First-principles data

Task: estimate the LAK result for Cs2AgRhF6 (Fm-3m, no. 225).
Answer: volume per atom 17.6 Å³/atom

Task: estimate the rev-vdW-DF2 result for WSn2S6 (C2/m) (+2% uniaxial strain along [010]).
Answer: volume per atom 22.7 Å³/atom

Task: estimate the DFT (r2SCAN) result for NbCo3NiAg (R3m, no. 160) (at 4 GPa).
Answer: volume per atom 12.5 Å³/atom

Task: estimate the Stillinger-Weber (force field) result for ordered Cd0.8Zn0.2S (I-4m2, no. 119) (-0.8% biaxial strain in the (001) plane).
Answer: volume per atom 23.5 Å³/atom